First-principles data

Within ωB97X-D3(BJ), gaseous TaO(OMe)2 (name: dimethoxooxotantalum) is found to have a center-to-ligand d$_{min}$(Ta–O) of 1.725 angstrom, a longest Ta–O distance from the central atom to a ligand of 1.895 angstrom, a minimum O-Ta-O angle of 115 ° and a largest ∠O–Ta–O of 123 °.

Within r²SCAN+rVV10, polar orthorhombic (Pca21) HfO2 with Gd on 12.5% of the cation sites and Nb on 12.5% of the cation sites (stress-free, one quasi-random Hf24Gd4Nb4O64 cell) is found to have a Bader charge of Gd (average) of 2.20 e, a Bader charge of Hf (average) of 2.73 e, a Bader charge of Nb (average) of 2.87 e and a Bader charge of O (average) of -1.34 e.

The etch step F2(g) → F (on a further Si) + F (on its neighbour Si), with the surface's Si-Si parted (the first reaction of F2 near the Si-Si dimer bond of (*Si)2(*SiH)SiH; doped with As; As in place of a subsurface Si, two bonds from the site) on (2×1)-reconstructed Si(100) carrying one H on every dimer atom (1.18 nm² surface cell) was studied in RPBE//r²SCAN+rVV10 (remark: not checked against measurements), where its energy of the product relative to the separated reactants equals -5.69 eV.

an O vacancy with added N near the interface of amorphous SiO2 on amorphous InGaZnO4 (model 2) (1.7 Å into the amorphous SiO2 from interface 1) was studied in HSE06 (remark: one site in one model), where its total spin magnetic moment (q = +2) equals 1 μ_B, its nearest-neighbour distance of the N atom (N–O), q = +2 equals 1.32 angstrom, its IAO atomic charge of N for the defect in charge state +2 equals -0.31 e and its largest atomic Hirshfeld spin population, on N, charge state +2 equals 0.56 μ_B.

Within PBE0-D3(BJ)/SMD//B3LYP-D4, the aqueous cleavage of the Si-N bond of Si(OH)3-N(SiH3)2 (a cluster model of silicon nitride) by water (helped by H2SO4) (3 further explicit waters, etchant at 1 mol/L, its parts already together, an alternative to the lowest path found, associative path) (remark: this method missed its lab check; ωB97M-V's Si-N barriers are far below those from measured etch rates) is found to have a largest free energy barrier at 25 °C measured from the reactants or any preceding minimum of 55.4 kJ/mol.

the gas-phase reaction Mg(OEt)2 → Mg(OEt) + OEt was studied in CCSD(T)//PBE0-D3(BJ) (remark: not checked against measurements), where its DH_298 (bond dissociation enthalpy) equals 401.0 kJ/mol.

Within ωB97M-V//ωB97X-D3(BJ), the gas-phase ion-pair dissociation e⁻ + PCl$_{4}$ → PCl$_{3}$⁺ + Cl⁻ + e⁻ (remark: not checked against measurements) is found to have a thermochemical threshold E$_{th}$(0 K) of 7.11 eV.

Within RPBE ΔSCF on r²SCAN+rVV10 geometries, an F atom (bonded to Al) of intact adsorbed AlF3 on bare Cu(111) (coverage 1.14 per nm²) (remark: its lab check passed, but had no case like this) is found to have a F 1s core-level binding energy relative to E$_{F}$ (calibrated against one experimental peak) of 684.22 eV.

HCHO(a) → CH$_{2}$(a) + O(a) on the Rh(111) facet was studied in optB88-vdW//rev-vdW-DF2 (remark: not checked against measurements), where its reaction energy with each species adsorbed separately equals -0.24 eV.

H$_{4}$SiO$_{4}$ (solvent: water) (singlet, protonated at O ×4; ligand, in any protonation state: silicate) was studied in B3LYP-D4/C-PCM with no outer waters, where its O–H bond length for the most positively charged H equals 0.969 angstrom and its vibrational zero-point energy equals 146.7 kJ/mol.

the gas-phase reaction AlH2(NH2) → AlH + NH3 was studied in CCSD(T)//PBE0-D3(BJ) (remark: not checked against measurements), where its reaction enthalpy at 298 K equals 211.2 kJ/mol.

Within LAK ΔSCF on r²SCAN geometries, an O atom (neighbours Ga at 1.84 Å (which has 4 O), Ga at 1.96 Å (5 O), Ga at 2.04 Å (4 O); 2.48 Å from the defect) at an O vacancy (charge 0; the missing O was bonded to 3 Ga; nearest metals Ga at 1.4 Å, Ga at 1.6 Å, Ga at 2.1 Å, Ga at 3.0 Å and Ga at 3.4 Å) in Ga$_{2}$O$_{3}$ (amorphous) (remark: not checked against measurements; a learned potential made the glass) is found to have a ΔE$_{B}$(O 1s) with respect to the pristine-film O average of -0.12 eV.